Simulation summary

| Crystal | Case | Method | Distance between the silicon solute and its closest iridium neighbor [Å] | net Bader charge of the Si solute [e] | Volume of the Voronoi polyhedron around the Si solute [Å^3] |
|---|---|---|---|---|---|
| silicon at the Σ7 (321)[$\bar{1}$11] symmetric tilt grain boundary in fcc iridium | most stable site, one solute atom per 0.83 nm² | r2SCAN | 2.42 | 1.23 | 13.8 |